- Ag2S4SiSr (I222): r²SCAN+rVV10 G 21 GPa, Young's modulus 56 GPa
- melilite CoO7Si2Sr2: r²SCAN+U G 43 GPa, Young's modulus 112 GPa
- AsCF5N2OS2 (P2_1/c): r²SCAN+rVV10 G 7 GPa, Young's modulus 18 GPa
- cubic potassium hexahydridosilicate (Fm-3m): DFT-r2SCAN G 13 GPa, Young's modulus 32 GPa
- FeSi2 (Cmce): DFT-r2SCAN G 147 GPa, Young's modulus 354 GPa; vs observed: Young's modulus = 205 GPa
- Al6Fe5 (Immm): DFT-r2SCAN G 79 GPa, Young's modulus 198 GPa
- GaN2Y3 (P6_3/mmc): DFT-r2SCAN G 74 GPa, Young's modulus 182 GPa
- Ca2Pt12Si7 (P-3): DFT-r2SCAN G 50.9 GPa, Young's modulus 140 GPa
- Bi5Fe2O12 (C2/m): r²SCAN+U G 42 GPa, Young's modulus 114 GPa
- Ag3O12V4 (C2): r²SCAN+U G 15 GPa, Young's modulus 42 GPa
- CuMnZr4 (P4/mcc): DFT-r2SCAN G 11 GPa, Young's modulus 31 GPa
- Be15Cu2Ti2 (R-3m): DFT-r2SCAN G 132 GPa, Young's modulus 299 GPa
- Ag2GeHgSe4 (I-42m): DFT-r2SCAN G 13 GPa, Young's modulus 36 GPa
- 1T-ZrSe2 (P-3m1): DFT-r2SCAN G 18 GPa, Young's modulus 43 GPa
- AlZn2Zr2 (I4/mmm): DFT-r2SCAN G 54 GPa, Young's modulus 138 GPa
- NiO4Os (Cmmm): r²SCAN+U G 95 GPa, Young's modulus 243 GPa
- As7Cu9Mn3Nd2 (P-6): DFT-r2SCAN G 45 GPa, Young's modulus 117 GPa
- MnGe (manganese monogermanide) (P2_13): DFT-r2SCAN G 57 GPa, Young's modulus 138 GPa
- Be3Se4Zn (I-42m): DFT-r2SCAN G 48 GPa, Young's modulus 119 GPa
- InO6Y3 (R-3): DFT-r2SCAN G 62 GPa, Young's modulus 163 GPa
- InAl3Sb4 (P-43m): r²SCAN+rVV10 G 29 GPa, Young's modulus 74 GPa
- Ge2RhY3 (Pnma): DFT-r2SCAN G 40 GPa, Young's modulus 103 GPa
- AlCoSi (Pnma): DFT-r2SCAN G 84 GPa, Young's modulus 212 GPa
- LiOH (lithium hydroxide) (P4/nmm): r²SCAN+rVV10 G 12 GPa, Young's modulus 32 GPa